DFT results

- CdSiSe2S [C2/m]: r2SCAN calculated Kane energy of the transition across the least direct gap 0.00 eV
- Rb2VOF5 [#107]: r2SCAN calculated Kane energy of the transition across the least direct gap 0.00 eV
- intermetallic Ti2Ir2ZnSn2 [#122]: r2SCAN calculated Kane energy of the transition across the least direct gap 0.30 eV
- sodium lithium lanthanum arsenide (NaLi2LaAs2) [#164]: r2SCAN calculated Kane energy of the transition across the least direct gap 1.54 eV
- Hg6Sb2OF12 [#1]: r2SCAN calculated Kane energy of the transition across the least direct gap 0.03 eV
- pyrargyrite silver thioantimonite: r2SCAN calculated Kane energy of the transition across the least direct gap 0.08 eV
- sodium magnesium cadmium phosphide (Na2MgCdP2) [#72]: r²SCAN+rVV10 calculated Kane energy of the transition across the least direct gap 2.93 eV, calculated height of the onset of absorption above the band gap 0.15 eV
- SnTaNF4 [#75]: r2SCAN calculated Kane energy of the transition across the least direct gap 0.06 eV
- Lu6(BO3)4(CO3)2(C2O4) [#14], gap: HSE06, wavelength: 420, thickness: 500: r2SCAN calculated Kane energy of the transition across the least direct gap 0.06 eV
- ReTc5Sn2As12 [Cmc21], gap: HSE06, wavelength: 2000, thickness: 500: r²SCAN+rVV10 calculated Kane energy of the transition across the least direct gap 1.02 eV
- sodium beryllium antimonide (NaBeSb) [#194]: r²SCAN+rVV10 calculated Kane energy of the transition across the least direct gap 1.06 eV
- Ba5H2O2I4 [#63], gap: G0W0, wavelength: 355, thickness: 500: r²SCAN+rVV10 calculated Kane energy of the transition across the least direct gap 0.00 eV
- Cd2WS4Br2 [Cm]: r²SCAN+rVV10 calculated Kane energy of the transition across the least direct gap 0.26 eV
- R-niobium pentoxide: r2SCAN calculated Kane energy of the transition across the least direct gap 0.03 eV
- potassium metatitanate [#63]: r2SCAN calculated Kane energy of the transition across the least direct gap 0.42 eV
- LiSr2TcO6 [I4/m]: r2SCAN calculated Kane energy of the transition across the least direct gap 0.00 eV
- GaAl2AsSe3 [#8]: r²SCAN+rVV10 calculated Kane energy of the transition across the least direct gap 0.04 eV
- NaBa4Sb3O [#140]: r²SCAN+rVV10 calculated Kane energy of the transition across the least direct gap 0.08 eV, calculated height of the onset of absorption above the band gap 0.35 eV
- SbSeI [Pnma]: r²SCAN+D4 calculated Kane energy of the transition across the least direct gap 0.50 eV
- monoclinic copper germanium sulfide: r2SCAN calculated Kane energy of the transition across the least direct gap 1.24 eV
- copper molybdenum telluride (Cu2MoTe4) [#121], gap: HSE06, wavelength: 589, thickness: 500: r2SCAN calculated Kane energy of the transition across the least direct gap 0.00 eV
- magnesium beryllium nitride (MgBe2N2) [#164]: r2SCAN calculated Kane energy of the transition across the least direct gap 6.38 eV
- SiC [P63/mmc]: r²SCAN+rVV10 calculated Kane energy of the transition across the least direct gap 2.50 eV
- potassium pyrosulfate [#5]: r2SCAN calculated Kane energy of the transition across the least direct gap 0.01 eV
- strontium tin telluride (Sr2SnTe3) [#44], gap: HSE06, wavelength: 589, thickness: 500: r2SCAN calculated Kane energy of the transition across the least direct gap 2.07 eV
- rubidium lithium tin phosphide (RbLiSn2P2) [#164], gap: HSE06, wavelength: 589, thickness: 500: r2SCAN calculated Kane energy of the transition across the least direct gap 2.57 eV
- wurtzite-derived beta-copper gallium oxide: r²SCAN+rVV10 calculated Kane energy of the transition across the least direct gap 0.03 eV
- double perovskite Cs2InSbCl6: r²SCAN+rVV10 calculated Kane energy of the transition across the least direct gap 8.94 eV
- cesium chromium chloride (Cs2CrCl6) [#139], gap: HSE06, wavelength: 589, thickness: 500: r²SCAN+rVV10 calculated Kane energy of the transition across the least direct gap 0.00 eV
- yttrium mercury indium chloride (Y3HgInCl12) [#12]: r²SCAN+rVV10 calculated Kane energy of the transition across the least direct gap 0.06 eV
- strontium aluminum telluride (SrAl2Te4) [#97]: r2SCAN calculated Kane energy of the transition across the least direct gap 0.00 eV
- alpha-titanium nitride bromide: r2SCAN calculated Kane energy of the transition across the least direct gap 1.41 eV, calculated height of the onset of absorption above the band gap 0.00 eV